First-principles data

Calculations on the reaction Cl* + H* → HCl(g) (recombinative desorption) at neighbouring atoms of two dimers in one row (Ge-Cl and Ge-H) on otherwise H-saturated Ge(001)-2×1 with in-plane strain ε∥ = −1.5% (slab model with a 2.48 nm² lateral cell) with r²SCAN+rVV10 yield a zero-point energy correction to the reaction energy to the separated products of -0.06 eV.